First-principles data

- SnZnSSe [R3m, rhombohedral]: PBEsol (remark: doubtful) average high-frequency dielectric constant 10.20, orientationally averaged refractive index in the long-wavelength limit 3.194
- IrPtGe2 [Pmn21, orthorhombic], under 12 GPa pressure: rev-vdW-DF2 density of electronic states g(E) within roughly 0.2 eV on either side of the Fermi level 0.142 states/eV per atom